crystal, symmetry, system, functional, result
InGa6AlN8, Cm, -1.5% uniaxial strain along [100], PBEsol, hole eff. mass (directional harmonic avg.) 0.558 m_e; strain energy E_s 2.514 meV per atom; applied uniaxial stress (σ > 0 for tension) -4.463 GPa
ScSi2TaO8, I-4m2, +0.75% biaxial strain in the (110) plane, r²SCANh, theoretical bandgap energy 5.00 eV